Calculated properties

With a mean-field microkinetic model on r²SCAN+rVV10//rev-vdW-DF2 (worse than guessing on published processes), we obtain for thermal ALD growth of ScSi on Sc,Si-terminated ScSi (010) (c < a < b) with ScBr3 as the first reactant and SiH3N(CH3)2 as the second (doses: 10 Pa for 2 s then 100 Pa for 10 s, with 5 s purges) (remark: this model missed its lab check; the model has no silicide that is richer in Si; no growth of ScSi, with solid SiC favoured; that may be false, as this functional puts deposition too far uphill) a net growth per cycle (GPC) of Sc at 400 °C of 0.00 atoms/nm².